First-principles data

At the a mean-field microkinetic model on r2SCAN+rVV10//rev-vdW-DF2 (worse than guessing on published processes) level, Ir-on-Ir(111) thermal ALD (pulse sequence: Ir(acac)3, O3, H2) (doses: 10 Pa for 2 s then 100 Pa for 10 s then 100 Pa for 10 s, with 5 s purges, acac: acetylacetonate) (remark: this model missed its lab check; the model has no sink for the precursor's carbon, so any that stays limits growth; self-limited growth) shows a net GPC (Ir, 200 °C) of 0.94 atoms/nm², a net GPC (Ir, 300 °C) of 0.76 atoms/nm² and a net GPC (Ir, 400 °C) of 0.73 atoms/nm².
At the a mean-field microkinetic model on rev-vdW-DF2 (worse than guessing on published processes) level, thermal ALD of IrSi on Si-terminated IrSi(011) (axes b < a < c) from IrF6, then SiH3Cl (doses: 10 Pa for 2 s then 100 Pa for 10 s, with 5 s purges) (remark: this model missed its lab check; some by-products' volatility is assumed; saturation is unsure, as dense layers rebuild the surface; by-products leave only because the model's crowding weakens their binding; self-limited growth, off the film's composition; the amount may depend on the film's assumed reach) shows a net GPC (Ir, 300 °C) of 15 atoms/nm², a net GPC (Si, 300 °C) of 25 atoms/nm², a net GPC (Ir, 400 °C) of 17 atoms/nm² and a net GPC (Si, 400 °C) of 28 atoms/nm².